wurtzite AlN with Li replacing Al at the 180° domain wall on (11-20), armchair inversion domain wall, charge state q = -2, areal defect density 1/(107 Å²), flat-wall motion by LDA on r2SCAN+rVV10 geometries (remark: not checked against measurements) => barrier for the same area of wall without the defect 1.946 eV